crystal; space group; system; theory; remark; result
Al2SeS; -; sheet, on the lattice of Ga2SeS; LDA+SOC; -; ionization potential 6.1 eV
V2TiSi2C5; P3m1; -; rSCAN; doubtful: the average over energy may be far from the value at the Fermi level itself, and can even change the other way; density of states within about 0.2 eV of the Fermi level 0.405 states/eV per atom
CoAu3; I4/mmm; -; r2SCAN-L; not the ground state; magnetic moment 0.5 μB/atom
NdScAs; I4/mmm; -; r²SCAN; doubtful: the cell isn't fully relaxed; magnetic moment 1.7 μB/atom
Mo2V2STe7; P3m1; ε = +1% along [0001], all other strain components zero; rev-vdW-DF2; -; "mean distance to the nearest neighbour 2.662 Å; shortest distance from Mo to its first shell of neighbours 2.726 Å; longest distance from Mo to its first shell of neighbours 2.728 Å"
KMn3O6; C2/m; -; PBEsol; -; magnetic moment 0.8 μB/atom
CrPt2Cu; P4/mmm; -; HSE06; -; "density of states within about 0.4 eV of the Fermi level 0.302 states/eV per atom; largest spin moment on one atom 3.306 μB"
RbZnP; P-6m2; -; BEEF-vdW; -; lowest optical phonon at the zone centre (negative if imaginary) 75.98 cm⁻¹